Computed values

[WC] orthorhombic LuSF (No. 63): calculated band gap = 2.24 eV
[DFT (LDA)] orthorhombic BaMgSeS (No. 25): calculated band gap = 1.89 eV
[DFT-PBEsol] hexagonal CaNiSi₂ (No. 194): calculated band gap = 0.00 eV
[SOGGA11-X] Al4PAs3 (Pmm2): calculated band gap = 3.74 eV
[DFT-HSE06] triclinic Cd₂Zn₄SeS₅ (No. 1), uniaxially strained by +2% along [001]: calculated band gap = 2.57 eV
[TPSSh] trigonal ordered CdSe₀.₅Te₀.₅ (No. 156): calculated band gap = 0.97 eV
[WC] hexagonal RuW₃CN₃ (No. 187): calculated band gap = 0.00 eV
[PBEsol+DMFT] tetragonal CaNiSi (No. 129): calculated band gap = 0.00 eV
[DFT-HSE06] rhombohedral ScTiP₂ (No. 166), P = 5 GPa: calculated band gap = 0.00 eV
[DFT-HSE06] CdZn3SnO6 (R3m): calculated band gap = 1.48 eV
[DFT-HSE06] monoclinic Rb₂PbI₄ (No. 12): calculated band gap = 3.23 eV
[RS-DDH] orthorhombic Rb₂PdOSe (No. 44), shear strain of +3.6% between the [010] and [001] directions: calculated band gap = 2.64 eV